DFT results

Bi_3 on clean Si(100)-p(2×2) with buckled dimers, non-reacted adsorption configuration
functional: r2SCAN+rVV10
remark: this method missed its lab check
energy of the heaped or upright form relative to the flat-lying form: 1.15 eV

amorphous indium gallium zinc oxide with an atomic ratio of In:Ga:Zn = 2:3:1, Ga atom (bonded to 5 O; 3.63 Å from the defect) at interstitial H (charge -1; as a hydroxyl; nearest metals Ga at 2.4 Å, Zn at 2.6 Å, In at 2.8 Å, Ga at 3.0 Å and Ga at 3.1 Å)
functional: r2SCAN meta-GGA
remark: such values missed their lab check; a learned potential made the glass; metals trap two of the electrons, and in HSE06 such forms are almost never as stable as charge +1; includes a lasting rearrangement of the glass; the sign means little, as η is near 1
nuclear quadrupole coupling constant C_Q of ⁷¹Ga: -24.9 MHz
asymmetry parameter η of the electric field gradient tensor: 0.90